First-principles data

We ran RPBE on r²SCAN geometries on dissolved Ag in NbN (niobium(III) nitride) (No. 187) (chemical potentials bounded by the elemental phases or spontaneous vacancy formation, competing compounds not considered) (remark: the same calculation in r2SCAN missed its lab check; this route is in doubt) and found that its equilibrium activation energy for diffusion by the N vacancy mechanism, relative to its most stable site (Nb-rich limit) is 7.79 eV and its equilibrium E_a for N-vacancy-assisted diffusion from the ground-state site, N-rich is 13.52 eV.